crystal  space group  case  method  remark  result
adsorbed CH3 on the Ni-terminated (100) surface of δ-Ni2Si (axis convention b < a < c)  -  -  RPBE//rev-vdW-DF2  the same calculation in rev-vdW-DF2 missed its lab check on binding energies  harmonic free energy of adsorption at 10 Pa and 200 °C -0.37 eV; harmonic free energy of adsorption at 10 Pa and 300 °C -0.12 eV; harmonic free energy of adsorption at 10 Pa and 400 °C 0.12 eV
amorphous SiBCN with 8% H (modelled as Si28B24N54C8H10)  -  reaction B-N + H2 → B-H + H-N of one molecule with one B-N bond, at one 1.46 Å bond picked as typical, with the attacked B bonded to 2 N and 1 C, and the leaving N to 2 B and 1 Si at angles of 113° and 137° to the bond, at the transition state  r2SCAN+rVV10  the glass is a bond-switching model; other bonds change too  Bader charge on the attacked B atom 2.05 e; Bader charge on the leaving N atom -2.01 e; AIM charge on the attacking hydrogen atom from the reactant molecule -0.41 e; partial charge (Bader) on the transferred H 0.19 e
rocksalt zirconium nitride  Fm-3m, cubic  C in an interstitial position (C_{i}), most stable configuration on the diffusion path  PBEsol  not checked against measurements  lowest eigenvalue of the elastic dipole tensor (positive for lattice expansion) 10.0 eV; middle principal value of the elastic dipole tensor Pij (positive = expands the crystal) 22.0 eV; highest principal component of the elastic dipole tensor, P_max (positive for expansion of the host) 22.0 eV
HfRhSi  Pnma  r2SCAN structure, axes b < a < c  PBEsol  -  ballistic-limit conductance per cross-sectional area, current crossing the (111) plane 0.461 ×10¹⁵ S/m²
monoclinic HfO2 (P21/c) alloyed with La and Ta at 6.25% and 6.25% of the metal sites, respectively  -  εxx = εyy = 0% referred to the polar phase's (001) plane, this phase's own lowest-energy orientation, one SQS realization, Hf28La2Ta2O64  LDA  not checked against measurements  shortest lattice parameter of the pseudocubic cell 5.017 Å; middle pseudocubic lattice parameter 5.203 Å; longest pseudocubic lattice parameter 5.227 Å
interstitially dissolved C at the Σ3 (111)[1-10] symmetric tilt grain boundary in CsCl-type NiAl  -  solute coverage of 1.76 nm⁻²  RPBE  not checked against measurements  segregation energy at the most favourable site relative to the corresponding bulk NiAl site, negative if bound -1.14 eV
clean W(110) surface  -  reaction C2H3O2* → C2H3O* + O* at a full inhibitor layer of acetic acid (bound by AcOH → C2H3O2* + ½ H2; 7.4 per nm²), A = 1.48 nm² per cell  r2SCAN+rVV10  -  Bader partial charge on the reacting W atom in the transition-state structure 0.72 e; Bader partial charge on the reacting C atom in the transition-state structure 0.62 e; Bader partial charge on the reacting O atom in the transition-state structure -0.91 e
COOH adsorbed on Ru(0001)  -  -  rev-vdW-DF2  this method missed its lab check  E_f [H2O(g)/CH4(g)/H2(g) reference] 1.01 eV